DFT results

| formula | space group | functional | remark | density of states N(E) averaged over approximately EF ± 0.4 eV [states/eV per atom] |
|---|---|---|---|---|
| GeSb2Te4 | R-3m | GGA-PBE | doubtful: the average over energy may be far from the value at the Fermi level itself, and can even change the other way | 0.481 |